{"formula": "Al2O3 on Si(001)", "case": "Al atom (bonded to 3 O at 1.81 to 1.96 Å and 1 Al at 2.66 Å; 1.3 Å from the defect's centre; 4.6 Å into the amorphous Al2O3 from the interface) at an O vacancy (charge 0; 3.8 Å into the amorphous Al2O3 from the interface) in a stack", "xc": "hybrid DFT (HSE06)", "remark": "one small model of the interface; includes a wider rearrangement of the stack", "aluminum partial atomic charge (IAO scheme, ground state) [e]": 0.83}